DFT results

When monoclinic W2Sc2C3 [C2/m] is calculated with DFT-r2SCAN, the ħω_p is 2.72 eV, the root mean square (RMS) electron velocity on the Fermi surface is 3.68 ×10⁵ m/s, the λ × ρ_0 is 28.0 ×10⁻¹⁶ Ω m², the smallest intraband plasma frequency is 2.39 eV, the highest plasma frequency ω_p in any direction is 3.21 eV and the product of bulk resistivity and mean free path (ρ_0λ) along the optimal axis is 20.2 ×10⁻¹⁶ Ω m². We ran r2SCAN+rVV10 on La6SiP2S3 [C2/m] and found that its ħω_p is 3.55 eV, its root mean square (RMS) electron velocity on the Fermi surface is 6.55 ×10⁵ m/s, its λ × ρ_0 is 26.4 ×10⁻¹⁶ Ω m², its smallest intraband plasma frequency is 3.50 eV, its highest plasma frequency ω_p in any direction is 3.66 eV and its product of bulk resistivity and mean free path (ρ_0λ) along the optimal axis is 25.8 ×10⁻¹⁶ Ω m². We ran DFT-r2SCAN on 2H-GaAgO2 and found that its 2p orbital population per O atom (occupied states) is 5.0 and its O 2p-band center vs. VBM (occupied states) is -3.58 eV. When monoclinic CoEuN3 [C2/m] is calculated with DFT-r2SCAN, the ΔE_f is -0.5 eV/atom.